Crystal & Space group & Method & Result \\
\hline
C11H11ClN4O2 & Cc & r²SCAN+rVV10 & shortest H–N distance 1.02 angstrom; shortest C–H distance 1.08 angstrom; shortest C–O distance 1.22 angstrom; shortest C–N distance 1.30 angstrom; smallest carbon–carbon separation d$_{min}$ 1.38 angstrom; shortest C–Cl distance 1.74 angstrom \\
orthorhombic La3 Sb1 Se6 & Cmc2$_1$ & r²SCAN+rVV10 & shortest Sb–Se distance 2.63 angstrom; shortest La–Se distance 2.95 angstrom \\
Mn2FeCr3O8 & R-3m & r²SCAN+U & shortest Cr–O distance 2.00 angstrom; shortest Mn–O distance 2.02 angstrom; shortest Fe–O distance 2.03 angstrom \\
tetragonal Al5 Ru1 & I4/mcm & r²SCAN & shortest Ru–Al distance 2.42 angstrom \\
ZrTa2Sn & Cmcm & r²SCAN & smallest tantalum–tantalum separation d$_{min}$ 2.85 angstrom; shortest Ta–Sn distance 2.87 angstrom; shortest Zr–Sn distance 2.92 angstrom \\
trigonal Hg1 I6 Mn1 Ti1 & P312 & r²SCAN+U+rVV10 & shortest Mn–I distance 2.89 angstrom; shortest Ti–I distance 2.90 angstrom; shortest Hg–I distance 3.07 angstrom \\
La2IrAgAu & P4/nmm & r²SCAN & shortest La–Ir distance 2.65 angstrom; shortest Ag–Au distance 2.89 angstrom \\
orthorhombic Cs2 Pa2 S5 & Cmce & r²SCAN+rVV10 & shortest Pa–S distance 2.72 angstrom; shortest Cs–S distance 3.44 angstrom \\
monoclinic Cl6 Ni1 Tl3 & P2$_1$/c & r²SCAN+U+rVV10 & shortest Ni–Cl distance 2.39 angstrom; shortest Tl–Cl distance 2.77 angstrom \\
Ba6Bi2NS & Fm-3m & r²SCAN+rVV10 & shortest Ba–N distance 2.70 angstrom; shortest Ba–S distance 3.01 angstrom; shortest Ba–Bi distance 4.04 angstrom \\
orthorhombic Cu1 Ge1 Si2 Sr2 & Fmmm & r²SCAN & shortest Cu–Si distance 2.32 angstrom; shortest Cu–Ge distance 2.42 angstrom; shortest Sr–Ge distance 3.32 angstrom \\
AcAlOsO6 & P312 & r²SCAN & shortest Al–O distance 1.90 angstrom; shortest Os–O distance 1.92 angstrom; shortest Ac–O distance 2.53 angstrom \\
ScCo2CP & Cmcm & r²SCAN & shortest Co–C distance 1.75 angstrom; shortest Co–P distance 2.21 angstrom; shortest Sc–C distance 2.39 angstrom \\
monoclinic Cr2 Rb3 Sc1 Se6 & C2/m & r²SCAN+rVV10 & shortest Cr–Se distance 2.59 angstrom; shortest Sc–Se distance 2.71 angstrom; shortest Rb–Se distance 3.30 angstrom \\
BaAg2Pa2O7 & Immm & r²SCAN & shortest Pa–O distance 2.11 angstrom; shortest Ag–O distance 2.29 angstrom; shortest Ba–O distance 2.89 angstrom \\
tetragonal As2 Co1 Pd2 Rh1 & P$\bar{4}$m2 & r²SCAN & shortest Co–As distance 2.39 angstrom; shortest Rh–As distance 2.39 angstrom; shortest Pd–As distance 2.42 angstrom \\